Calculated properties

crystal, theory, remark, upper limit of log10 k∞ (k∞ in s⁻¹) at 200 °C, upper limit of log10 k∞ (k∞ in s⁻¹) at 300 °C, upper limit of log10 k∞ (k∞ in s⁻¹) at 400 °C
gas-phase reaction ZrPhCl3 → ZrCl3 + Ph, a collision-limit estimate on CCSD(T)//PBE0-D3(BJ), not checked against measurements, -18.5, -12.0, -7.5